## OH-covered β-Ga2O3(010) (terminal hydroxyl density 5.8 nm⁻², bridging hydroxyl density 5.8 nm⁻²), N atom (in C4H13N2OSn; bonded to 2 C and Sn) of the adsorbed product of the step O-Sn(NMe2)3* + H2O → O-Sn(NMe2)2(OH)* + HNMe2 (earlier: Sn(NMe2)4 binds at O-H and loses NMe2 as HNMe2), coverage 0.73 per nm²
r2SCAN on r2SCAN+rVV10 geometries results
remark: the product may have lower forms
ground-state QTAIM charge of N: -1.27 e
Bader charge of N with the core hole (hole charge included): -1.18 e
screening electrons gained by the adsorbate with the core hole (Bader count, which overstates charge transfer): 0.22